NaFeAs [P4/nmm] by r2SCAN meta-GGA -> hole eff. mass (ab plane) 0.62 mₑ, effective mass of holes in the c direction 13 mₑ
K2Sm2IrO7 [R-3c] by r2SCAN meta-GGA -> hole eff. mass (ab plane) 9.0 mₑ, effective mass of holes in the c direction 17 mₑ
HgS₂O₇ [P2₁/c, monoclinic] by r2SCAN meta-GGA -> m* of holes at 2° from the normal to (001) 2.9 mₑ, hole mass along the b-axis 6.7 mₑ, hole eff. mass (2° from a) 6.8 mₑ
K₃GdF₆ [P2₁/c, monoclinic] by r2SCAN meta-GGA -> hole mass along the b-axis 45 mₑ
KVBr₃ [P6₃/mmc, hexagonal] by r2SCAN+U+rVV10 -> hole eff. mass (ab plane) 6.9 mₑ, effective mass of holes in the c direction 4.7 mₑ
UOICl [R3m, rhombohedral] by r2SCAN+rVV10 -> hole eff. mass (ab plane) 5.7 mₑ, effective mass of holes in the c direction 19 mₑ
C6H6N4O3Pb [P21/c] by r2SCAN+rVV10 -> hole mass along the b-axis 1.2 mₑ, effective mass of holes in the c direction 3.1 mₑ, hole effective mass perpendicular to the bc plane 50 mₑ
Co₂Cr₃O₁₂ [Pbcn, orthorhombic] by r2SCAN+U -> hole mass along the b-axis 9.8 mₑ, effective mass of holes in the c direction 12 mₑ, hole effective mass along a 22 mₑ
C₁₇H₁₂F₃NO₂ [P1̄, triclinic] by r2SCAN+rVV10 -> effective hole mass m_h parallel to [011] 2.1 mₑ, hole effective mass along a direction 19° from [11̄1] 32 mₑ
Ba7B4S13 [C2/c] by r2SCAN+rVV10 -> hole effective mass along a direction 8° from [101] 10 mₑ, hole effective mass along a direction 8° from [101̄] 17 mₑ, hole mass along the b-axis 20 mₑ
Gd₃CBr₅ [P1̄, triclinic] by r2SCAN+rVV10 -> hole effective mass at 12° from the b axis 0.69 mₑ, m* of holes at 21° from the normal to (001) 3.7 mₑ, hole effective mass m_h* at 5° from the (100) normal 12 mₑ
BaSn₃O₄ [P6̄2c, hexagonal] by r2SCAN meta-GGA -> hole eff. mass (ab plane) 1.1 mₑ, effective mass of holes in the c direction 1.2 mₑ
Hg₃HfSe₂Cl₆ [P2₁/c, monoclinic] by r2SCAN+rVV10 -> hole eff. mass (7° from a) 1.3 mₑ, hole mass along the b-axis 4.2 mₑ, m* of holes at 7° from the normal to (001) 8.4 mₑ
C₂₀H₂₆FNO₂ [P1, triclinic] by r2SCAN+rVV10 -> m* of holes at 19° from the normal to (001) 32 mₑ
C₆H₆ [Pbca, orthorhombic] by r2SCAN+rVV10 -> hole mass along the b-axis 1.6 mₑ, hole effective mass along a 2.8 mₑ, effective mass of holes in the c direction 28 mₑ
Tl₃Sm₂ErSe₆ [C2/m, monoclinic] by r2SCAN+rVV10 -> hole effective mass m_h* normal to the (001) plane 0.17 mₑ, hole effective mass along a 0.42 mₑ, hole mass along the b-axis 0.42 mₑ